{"formula": "low-density a-InGaZnO4 (ρ = 4.75 g/cm³)", "case": "O atom (bonded to 2 In and 1 Ga; 3.06 Å from the defect) at interstitial H (charge -1; as a hydroxyl; nearest metals Zn at 2.4 Å, In at 2.5 Å, Zn at 2.5 Å, Zn at 2.9 Å and Ga at 3.1 Å)", "xc": "HSE06 on r²SCAN geometries", "remark": "such values missed their lab check; a learned potential made the glass; metals trap two of the electrons, and in HSE06 such forms are almost never as stable as charge +1", "¹⁷O QCC (C_Q) [MHz]": 5.23}